Q: What does LAK on r2SCAN geometries give for an O atom (bonded to 2 In and 1 Zn; to 2 In and 2 Zn without the defect; 3.99 Å from the defect) at an O vacancy (charge +2; the missing O was bonded to 1 In and 3 Zn; nearest metals Zn at 1.9 Å, Zn at 2.3 Å, In at 2.3 Å, Zn at 2.6 Å and Zn at 2.9 Å) in amorphous InZnO_x (In/Zn = 1/2) (remark: such values missed their lab check; a learned potential made the glass)?
A: The quadrupole coupling C_Q of ¹⁷O is 3.27 MHz.

Task: estimate the LAK on r2SCAN geometries result for an O atom (bonded to 1 In and 2 Ga; 2.91 Å from the defect) at interstitial H (charge -1; as H on metal; nearest metals Zn at 1.8 Å, In at 2.0 Å, Zn at 2.0 Å, Ga at 3.1 Å and Zn at 3.6 Å) in amorphous indium gallium zinc oxide with an atomic ratio of In:Ga:Zn = 1:3:2 (remark: such values missed their lab check; a learned potential made the glass; usually not the lowest form at this charge; includes a lasting rearrangement of the glass).
Answer: quadrupole coupling C_Q of ¹⁷O 4.86 MHz

Task: estimate the HSE06 on r2SCAN geometries result for an O atom (bonded to 3 Ga; 3.12 Å from the defect) at an O vacancy holding two H (charge +2; as one H on metal and a hydroxyl; the missing O was bonded to 2 Ga and 1 Zn; nearest metals Ga at 1.8 Å, Ga at 2.1 Å, Zn at 2.5 Å, Ga at 2.9 Å and Ga at 3.1 Å) in amorphous GaZnO_x (Ga/Zn = 5/1) (remark: such values missed their lab check; a learned potential made the glass).
Answer: quadrupole coupling C_Q of ¹⁷O 4.93 MHz

Q: What does r2SCAN meta-GGA give for an O atom (bonded to 1 In and 2 Ga; 3.30 Å from the defect) at an O vacancy (charge 0; the missing O was bonded to 1 In and 2 Ga; nearest metals Ga at 1.6 Å, Ga at 1.6 Å, In at 2.9 Å, Ga at 3.1 Å and Zn at 3.1 Å) in amorphous indium gallium zinc oxide with an atomic ratio of In:Ga:Zn = 1:2:1 (remark: such values missed their lab check; a learned potential made the glass)?
A: The quadrupole coupling C_Q of ¹⁷O is 6.02 MHz and the field-gradient asymmetry η is 0.25.

Task: estimate the r2SCAN meta-GGA result for an O atom (bonded to 2 In and 2 Ga; to 1 In and 2 Ga without the defect; 3.98 Å from the defect) at an O vacancy (charge +2; the missing O was bonded to 1 In and 2 Ga; nearest metals In at 1.9 Å, Ga at 2.2 Å, Ga at 2.7 Å, Ga at 3.4 Å and Ga at 3.5 Å) in amorphous In-Ga-Zn oxide (In:Ga:Zn = 3:2:1) (remark: such values missed their lab check; a learned potential made the glass; includes a lasting rearrangement of the glass; the sign means little, as η is near 1).
Answer: quadrupole coupling C_Q of ¹⁷O -3.19 MHz and field-gradient asymmetry η 0.91

Task: estimate the LAK on r2SCAN geometries result for an O atom (bonded to 4 Zn; 2.98 Å from the defect) at an O vacancy holding one H (charge +1; as H on metal; the missing O was bonded to 1 Ga and 3 Zn; nearest metals Zn at 1.8 Å, Zn at 2.0 Å, Zn at 2.3 Å, Ga at 2.9 Å and Zn at 3.4 Å) in amorphous indium gallium zinc oxide with an atomic ratio of In:Ga:Zn = 2:1:3 (remark: such values missed their lab check; a learned potential made the glass).
Answer: quadrupole coupling C_Q of ¹⁷O 3.33 MHz

Task: estimate the r2SCAN meta-GGA result for an O atom (bonded to 2 In and 1 Ga; 3.04 Å from the defect) at an O vacancy with one H 3.9 Å away (charge -1; as H on metal; the missing O was bonded to 2 In and 1 Ga; the metals nearest to the vacant site are In at 1.6 Å, In at 2.0 Å, In at 2.9 Å, In at 3.5 Å and Ga at 3.5 Å) in amorphous InGaZnO4 of low density (5.24 g/cm³) (remark: such values missed their lab check; a learned potential made the glass; metals trap two of the electrons, and in HSE06 such forms are almost never as stable as charge +1).
Answer: quadrupole coupling C_Q of ¹⁷O 3.64 MHz and field-gradient asymmetry η 0.28

Task: estimate the r2SCAN meta-GGA result for an O atom (bonded to 4 In; 3.19 Å from the defect) at an O vacancy (charge 0; the missing O was bonded to 4 In; nearest metals In at 1.4 Å, In at 2.1 Å, In at 2.2 Å, In at 2.5 Å and In at 3.8 Å) in amorphous In-Ga-Zn oxide (In:Ga:Zn = 10:1:1) (remark: such values missed their lab check; a learned potential made the glass; it may ionize in a larger cell).
Answer: quadrupole coupling C_Q of ¹⁷O 1.69 MHz and field-gradient asymmetry η 0.61

Task: estimate the HSE06 on r2SCAN geometries result for an O atom (bonded to 4 In; to 3 In without the defect; 2.67 Å from the defect) at interstitial H (charge -1; as H on metal; nearest metals In at 1.8 Å, In at 2.1 Å, In at 2.8 Å, Ga at 3.1 Å and In at 3.2 Å) in amorphous indium gallium zinc oxide with an atomic ratio of In:Ga:Zn = 2:1:1 (remark: such values missed their lab check; a learned potential made the glass; usually not the lowest form at this charge).
Answer: quadrupole coupling C_Q of ¹⁷O 1.27 MHz

Q: What does LAK on r2SCAN geometries give for an O atom (bonded to 3 Ga and 1 Zn; 3.48 Å from the defect) at interstitial H (charge -1; as a hydroxyl; nearest metals Ga at 2.5 Å, Ga at 2.6 Å, Zn at 2.6 Å, Zn at 2.9 Å and Zn at 3.4 Å) in amorphous GaZnO_x (Ga/Zn = 1/1) (remark: such values missed their lab check; a learned potential made the glass; metals trap two of the electrons; includes a lasting rearrangement of the glass; the sign means little, as η is near 1)?
A: The quadrupole coupling C_Q of ¹⁷O is -3.34 MHz.

Task: estimate the r2SCAN meta-GGA result for an O atom (bonded to 4 In; 3.28 Å from the defect) at an O vacancy with one H 3.7 Å away (charge -1; as H on metal; the missing O was bonded to 1 In and 2 Zn; the metals nearest to the vacant site are Zn at 1.7 Å, In at 1.8 Å, Zn at 1.8 Å, Zn at 3.0 Å and In at 3.4 Å) in amorphous InZnO_x (In/Zn = 2/1) (remark: such values missed their lab check; a learned potential made the glass; it may ionize in a larger cell; metals trap two of the electrons, and in HSE06 such forms are almost never as stable as charge +1).
Answer: quadrupole coupling C_Q of ¹⁷O -2.32 MHz and field-gradient asymmetry η 0.54

Q: What does r2SCAN with semicore states give for an O atom (bonded to 1 In and 3 Zn at 1.93 to 2.26 Å) in amorphous In-Zn oxide (In:Zn = 1:3) (defect-free, quenched sample 5) (remark: such values missed their lab check; a learned potential made the glass)?
A: The quadrupole coupling C_Q of ¹⁷O is -2.07 MHz.

Task: estimate the LAK on r2SCAN geometries result for an O atom (bonded to 2 In and 1 Ga; 3.99 Å from the defect) at an O vacancy with one H 2.2 Å away (charge -1; as H on metal; the missing O was bonded to 2 In and 1 Zn; the metals nearest to the vacant site are Zn at 1.7 Å, In at 2.0 Å, In at 2.4 Å, Zn at 2.9 Å and Ga at 3.5 Å) in amorphous indium gallium zinc oxide with an atomic ratio of In:Ga:Zn = 2:1:2 (remark: such values missed their lab check; a learned potential made the glass; metals trap two of the electrons, and in HSE06 such forms are almost never as stable as charge +1).
Answer: quadrupole coupling C_Q of ¹⁷O 4.28 MHz

Task: estimate the LAK on r2SCAN geometries result for an O atom (bonded to 1 In and 2 Ga at 1.86 to 2.08 Å) in amorphous In-Ga-Zn oxide (In:Ga:Zn = 3:1:1) (defect-free, quenched sample 8) (remark: such values missed their lab check; a learned potential made the glass).
Answer: quadrupole coupling C_Q of ¹⁷O 5.69 MHz

Task: estimate the HSE06 on r2SCAN geometries result for an O atom (bonded to 4 Zn; 3.47 Å from the defect) at interstitial H (charge -1; as H on metal; nearest metals Zn at 1.6 Å, Zn at 1.8 Å, Zn at 2.7 Å, Zn at 3.0 Å and Ga at 3.1 Å) in amorphous indium gallium zinc oxide with an atomic ratio of In:Ga:Zn = 1:1:4 (remark: such values missed their lab check; a learned potential made the glass; usually not the lowest form at this charge).
Answer: quadrupole coupling C_Q of ¹⁷O 1.74 MHz

Q: What does LAK on r2SCAN geometries give for an O atom (bonded to 1 Ga and 2 Zn; 3.82 Å from the defect) at an O vacancy (charge +2; the missing O was bonded to 1 Ga and 3 Zn; nearest metals Zn at 2.3 Å, Zn at 2.4 Å, Zn at 2.7 Å, Ga at 3.0 Å and Ga at 3.5 Å) in amorphous GaZnO_x (Ga/Zn = 1/2) (remark: such values missed their lab check; a learned potential made the glass)?
A: The quadrupole coupling C_Q of ¹⁷O is 5.14 MHz.

Q: What does HSE06 on r2SCAN geometries give for an O atom (bonded to 3 In and 1 Ga; 3.10 Å from the defect) at an O vacancy holding two H (charge 0; as two H on metals; the missing O was bonded to 1 In, 1 Ga and 2 Zn; nearest metals Zn at 1.9 Å, Zn at 2.0 Å, In at 2.2 Å, Ga at 2.3 Å and Ga at 3.6 Å) in amorphous indium gallium zinc oxide with an atomic ratio of In:Ga:Zn = 1:4:1 (remark: such values missed their lab check; a learned potential made the glass; includes a lasting rearrangement of the glass)?
A: The quadrupole coupling C_Q of ¹⁷O is 2.06 MHz.

Task: estimate the LAK on r2SCAN geometries result for an O atom (bonded to 2 In and 2 Zn; 3.99 Å from the defect) at an O vacancy (charge +2; the missing O was bonded to 3 In and 1 Zn; nearest metals Zn at 2.1 Å, In at 2.4 Å, In at 2.5 Å, In at 2.6 Å and In at 3.1 Å) in amorphous InZnO_x (In/Zn = 5/1) (remark: such values missed their lab check; a learned potential made the glass).
Answer: quadrupole coupling C_Q of ¹⁷O 1.19 MHz

Task: estimate the r2SCAN meta-GGA result for an O atom (bonded to 3 Ga; 3.33 Å from the defect) at interstitial H (charge -1; as a hydroxyl; nearest metals Ga at 2.4 Å, Ga at 2.5 Å, Ga at 2.6 Å, Ga at 2.6 Å and Ga at 2.9 Å) in Ga₂O₃ in the amorphous phase (remark: such values missed their lab check; a learned potential made the glass; metals trap two of the electrons; includes a lasting rearrangement of the glass).
Answer: quadrupole coupling C_Q of ¹⁷O 6.81 MHz and field-gradient asymmetry η 0.14

Task: estimate the r2SCAN meta-GGA result for an O atom (bonded to 2 In and 2 Ga; 2.79 Å from the defect) at an O vacancy with one H 3.6 Å away (charge -1; as H on metal; the missing O was bonded to 3 In and 1 Ga; the metals nearest to the vacant site are Ga at 1.3 Å, In at 1.7 Å, In at 2.6 Å, In at 2.6 Å and In at 3.7 Å) in amorphous In-Ga oxide (In:Ga = 3:1) (remark: such values missed their lab check; a learned potential made the glass; metals trap two of the electrons, and in HSE06 such forms are almost never as stable as charge +1).
Answer: quadrupole coupling C_Q of ¹⁷O -2.18 MHz and field-gradient asymmetry η 0.65

Q: What does LAK on r2SCAN geometries give for an O atom (bonded to 1 In and 3 Zn; 2.84 Å from the defect) at an O vacancy holding two H (charge 0; as two H on metals; the missing O was bonded to 4 Zn; nearest metals Zn at 1.9 Å, Zn at 1.9 Å, Zn at 1.9 Å, Zn at 2.2 Å and Ga at 3.5 Å) in amorphous indium gallium zinc oxide with an atomic ratio of In:Ga:Zn = 5:1:6 (remark: such values missed their lab check; a learned potential made the glass)?
A: The quadrupole coupling C_Q of ¹⁷O is 1.95 MHz.

Task: estimate the LAK on r2SCAN geometries result for an O atom (bonded to 2 In and 1 Ga at 1.84 to 2.14 Å) in amorphous InGaO_x (In/Ga = 2/1) (sample 7, generated by quenching, no defect introduced) (remark: such values missed their lab check; a learned potential made the glass).
Answer: quadrupole coupling C_Q of ¹⁷O 5.20 MHz

Q: What does LAK on r2SCAN geometries give for an O atom (bonded to 2 In and 1 Ga; 3.32 Å from the defect) at an O vacancy holding two H (charge +2; as one H on metal and a hydroxyl; the missing O was bonded to 1 In and 2 Ga; nearest metals Ga at 1.8 Å, In at 2.2 Å, Ga at 2.5 Å, Ga at 3.4 Å and Ga at 3.8 Å) in amorphous indium gallium zinc oxide with an atomic ratio of In:Ga:Zn = 2:3:1 (remark: such values missed their lab check; a learned potential made the glass; the sign means little, as η is near 1)?
A: The quadrupole coupling C_Q of ¹⁷O is 3.31 MHz.

Q: What does LAK on r2SCAN geometries give for an O atom (bonded to 2 In, 1 Ga and 1 Zn; 2.83 Å from the defect) at interstitial H (charge -1; as H on metal; nearest metals Zn at 1.7 Å, In at 1.8 Å, Ga at 2.8 Å, In at 3.3 Å and In at 3.4 Å) in amorphous indium gallium zinc oxide with an atomic ratio of In:Ga:Zn = 4:1:1 (remark: such values missed their lab check; a learned potential made the glass; usually not the lowest form at this charge)?
A: The quadrupole coupling C_Q of ¹⁷O is -2.29 MHz.